First-principles data

- LaMoN3 (space group Pmc21), +1.6% uniaxial strain along [010], other dimensions held: DFT (LDA) calculated smallest direct gap 1.471 eV
- Ga5AlAs6 (space group P31m, no. 157): DFT-HSE06 (remark: doubtful: it includes the strain energy of another functional's geometry) formation energy -0.48 eV per atom